Computed values

crystal	symmetry	case	method	remark	result
platinum dialuminide	Fm-3m, no. 225	vacancy-assisted Cr migration, substitutional on the Al site, paired with V_Al	optB86b-vdW on r2SCAN geometries	not checked against measurements; activation energies built on it missed their lab check	migration barrier in all three dimensions 0.90 eV; highest transition-state energy among the impurity hops, referenced to the ground-state impurity–vacancy complex 0.78 eV
diffusion of the pair of substitutional Ru and a vacancy on Al sites along the Σ5 (310)[001] symmetric tilt grain boundary in CsCl-type RhAl	-	-	RPBE	not checked against measurements; not relaxed in its magnetic state	migration activation energy Ea,m parallel to [001] 0.68 eV
titanium monosilicide	Pnma, no. 62	vacancy-assisted vanadium migration, Ti-site substitution plus Ti vacancy, b < c < a cell convention	PBEsol on r2SCAN geometries	not checked against measurements; activation energies built on it missed their lab check	energy barrier for migration parallel to [010] 3.51 eV; upper bound on the 3D migration barrier 3.68 eV; highest transition-state energy among the impurity hops, referenced to the ground-state impurity–vacancy complex 3.56 eV
Mo3Al	Pm-3n, no. 223	vacancy-assisted Sb migration, begun from Sb on an Mo site and an Mo vacancy, lowest pair configuration with Sb relocated to an Al site	PBEsol on r2SCAN geometries	not checked against measurements; an upper bound; activation energies built on it missed their lab check	migration barrier in all three dimensions 3.79 eV; highest transition-state energy among the impurity hops, referenced to the ground-state impurity–vacancy complex 1.98 eV
cobalt disilicide	Fm-3m, no. 225	interstitial Cr (Cr_i) diffusion	RPBE on r2SCAN geometries	not checked against measurements	migration barrier in all three dimensions 2.96 eV; solution energy at the highest saddle point, relative to bulk Cr 2.50 eV
NbAl3	I4/mmm	Ag migration by the vacancy mechanism, on Al's site, paired with a vacancy of Al	optB86b-vdW on r2SCAN geometries	not checked against measurements; activation energies built on it missed their lab check	migration energy in the (001) plane 1.40 eV; upper bound on the 3D migration barrier 1.54 eV; highest transition-state energy among the impurity hops, referenced to the ground-state impurity–vacancy complex 1.41 eV
diffusion of the pair of substitutional Mg and a vacancy on Si sites in bulk C54 TiSi2	-	-	RPBE	not checked against measurements	migration energy 1.01 eV
iridium oxide	P42/mnm, no. 136	vacancy-assisted Mg migration, substitutional on the Ir site, paired with V_Ir	optB86b-vdW on r2SCAN geometries	not checked against measurements; a structure wasn't relaxed in its final electronic state; activation energies built on it missed their lab check	energy barrier for migration parallel to [1-10] 4.83 eV; upper bound on the 3D migration barrier 4.96 eV; highest transition-state energy among the impurity hops, referenced to the ground-state impurity–vacancy complex 3.05 eV
RuAl	Pm-3m	Ru migration by the vacancy mechanism, self-diffusion	optB86b-vdW on r2SCAN geometries	not checked against measurements; activation energies built on it missed their lab check	migration barrier in all three dimensions 2.12 eV
Ni2Al3	P-3m1, no. 164	vacancy-assisted Y migration, substitutional on the Al site, paired with V_Al	PBEsol on r2SCAN geometries	not checked against measurements; activation energies built on it missed their lab check	migration energy in the (001) plane 2.50 eV; upper bound on the 3D migration barrier 2.85 eV; highest transition-state energy among the impurity hops, referenced to the ground-state impurity–vacancy complex 2.50 eV
trimolybdenum silicide	Pm-3n, no. 223	interstitial Na (Na_i) diffusion	RPBE on r2SCAN geometries	not checked against measurements	migration barrier in all three dimensions 0.51 eV; solution energy at the highest saddle point, relative to bulk Na 9.94 eV
Ta	P42/mnm	Be migration by the interstitial mechanism	PBEsol on r2SCAN geometries	not checked against measurements; activation energies built on it missed their lab check	migration barrier in all three dimensions 0.89 eV
titanium silicon carbide	P63/mmc, no. 194	vacancy-assisted Bi migration, substitutional on the Si site, paired with V_Si	RPBE on r2SCAN geometries	not checked against measurements; activation energies built on it missed their lab check	migration energy in the (001) plane 0.73 eV; highest transition-state energy among the impurity hops, referenced to the ground-state impurity–vacancy complex 0.73 eV
Ti2AlC	P63/mmc, no. 194	vacancy-assisted Ga migration, substitutional on the Al site, paired with V_Al	PBEsol on r2SCAN geometries	not checked against measurements; activation energies built on it missed their lab check	migration energy in the (001) plane 0.87 eV; highest transition-state energy among the impurity hops, referenced to the ground-state impurity–vacancy complex 0.69 eV
Re	P63/mmc	Na migration by the vacancy mechanism, on Re's site, paired with a vacancy of Re	PBEsol on r2SCAN geometries	not checked against measurements	migration energy in the (001) plane 1.68 eV; upper bound on the 3D migration barrier 1.89 eV; highest transition-state energy among the impurity hops, referenced to the ground-state impurity–vacancy complex 0.34 eV; solute–vacancy binding enthalpy at 0 K (positive when the pair is bound) 0.49 eV
OsAl	Pm-3m, no. 221	vacancy-assisted Ru migration, substitutional on the Os site, paired with V_Os	RPBE on r2SCAN geometries	not checked against measurements; an upper bound; activation energies built on it missed their lab check	migration barrier in all three dimensions 2.72 eV; highest transition-state energy among the impurity hops, referenced to the ground-state impurity–vacancy complex 2.27 eV
diffusion of the interstitial N in bulk C11b WSi2	-	-	GGA-PBEsol	not checked against measurements	migration energy 0.86 eV
RuTi	Pm-3m, no. 221	vacancy-assisted Zr migration, substitutional on the Ti site, paired with V_Ti	PBEsol on r2SCAN geometries	not checked against measurements; an upper bound; activation energies built on it missed their lab check	migration barrier in all three dimensions 2.64 eV; highest transition-state energy among the impurity hops, referenced to the ground-state impurity–vacancy complex 2.47 eV
diffusion of the interstitial C in bulk fluorite NiSi2	-	-	GGA-PBEsol	not checked against measurements	migration energy 0.50 eV
diffusion of the interstitial O along the coincidence interface of C54 TiSi2(001) with two sheets of graphene	-	matched at 1:4 surface cells, rotated by 0.1°, graphene strained by -2.8% and -3.4%, with a the shortest axis and c the longest	r2SCAN+rVV10	the same calculation in r2SCAN missed its lab check; an idealized interface	migration activation energy Ea,m parallel to [110] 1.58 eV; Em (in-plane, ⊥ [110]) 1.52 eV; lowest-direction migration energy relative to bulk 1.05 eV; migration barrier in the easiest direction minus the bulk's, plus the segregation energy -1.74 eV
gold	Fm-3m, no. 225	vacancy-assisted Rh migration, substitutional on the Au site, paired with V_Au	PBEsol on r2SCAN geometries	not checked against measurements	migration barrier in all three dimensions 1.53 eV; highest transition-state energy among the impurity hops, referenced to the ground-state impurity–vacancy complex 1.53 eV; solute–vacancy binding enthalpy at 0 K (positive when the pair is bound) 0.00 eV
diffusion of the interstitial N along the coincidence interface of Al-terminated θ-CuAl2(001) with Ta-terminated WC-type TaN(0001)	-	matched at 3:15 surface cells, rotated by 15°, TaN strained by 0.1% and -3.7%	GGA-PBEsol	the same calculation in r2SCAN missed its lab check; an idealized interface; some host atoms leave their sites in the lowest form	migration activation energy Ea,m parallel to [010] 1.76 eV; migration activation energy Ea,m parallel to [-100] 1.76 eV; lowest-direction migration energy relative to bulk 0.21 eV; migration barrier in the easiest direction minus the bulk's, plus the segregation energy -0.26 eV
IrAl	Pm-3m	Fe migration by the vacancy mechanism, on Al's site, paired with a vacancy of Al	r²SCAN	not checked against measurements; the ideal crystal is unstable in this method; activation energies built on it missed their lab check	migration barrier in all three dimensions 2.78 eV; highest transition-state energy among the impurity hops, referenced to the ground-state impurity–vacancy complex 2.78 eV
diffusion of the N vacancy along the Σ13 (510)[001] symmetric tilt grain boundary in rock-salt TiN	-	-	RPBE	not checked against measurements	migration activation energy Ea,m parallel to [001] 1.46 eV; migration activation energy Ea,m parallel to [1-50] 2.60 eV; lowest-direction migration energy relative to bulk -1.87 eV; migration barrier in the easiest direction minus the bulk's, plus the segregation energy -1.81 eV
zirconium diboride	P6/mmm, no. 191	vacancy-assisted Zn migration, substitutional on the Zr site, paired with V_Zr	PBEsol on r2SCAN geometries	not checked against measurements; activation energies built on it missed their lab check	migration energy in the (001) plane 4.59 eV; upper bound on the 3D migration barrier 8.40 eV; highest transition-state energy among the impurity hops, referenced to the ground-state impurity–vacancy complex 0.13 eV
vanadium nitride	P-6m2, no. 187	interstitial Si (Si_i) diffusion	optB86b-vdW on r2SCAN geometries	not checked against measurements	migration barrier in all three dimensions 2.41 eV; solution energy at the highest saddle point, relative to bulk Si 10.42 eV
tungsten	Pm-3n, no. 223	vacancy-assisted Li migration, substitutional on the W site, paired with V_W	PBEsol on r2SCAN geometries	not checked against measurements	energy barrier for migration parallel to [010] 2.48 eV; upper bound on the 3D migration barrier 2.50 eV; highest transition-state energy among the impurity hops, referenced to the ground-state impurity–vacancy complex 2.06 eV; solute–vacancy binding enthalpy at 0 K (positive when the pair is bound) 0.19 eV
cubic scandium oxide	Ia-3, no. 206	interstitial S (S_i) diffusion, path: the lowest for long-range travel, charge +2	GGA-PBEsol	not checked against measurements	migration barrier 1.00 eV
rhodium silicide	Pnma, no. 62	vacancy-assisted Cu migration, Si sublattice, paired with V_Si, lattice parameters b < a < c	PBEsol on r2SCAN geometries	not checked against measurements; activation energies built on it missed their lab check	energy barrier for migration parallel to [010] 0.49 eV; upper bound on the 3D migration barrier 1.76 eV; highest transition-state energy among the impurity hops, referenced to the ground-state impurity–vacancy complex 0.39 eV
quartz-type germanium dioxide	-	interstitial Pd (Pd_i) diffusion, path: the lowest for long-range travel along one line, charge 0	r²SCAN	not checked against measurements	migration barrier 0.44 eV
diffusion of the Cu vacancy in bulk θ-CuAl2	-	-	RPBE+D4	the same calculation in r2SCAN missed its lab check	migration energy 0.69 eV
zirconium carbide	Fm-3m, no. 225	vacancy-assisted W migration, substitutional on the Zr site, paired with V_Zr	RPBE on r2SCAN geometries	not checked against measurements; a lower path may be missing; activation energies built on it missed their lab check	migration barrier in all three dimensions 5.73 eV; highest transition-state energy among the impurity hops, referenced to the ground-state impurity–vacancy complex 5.74 eV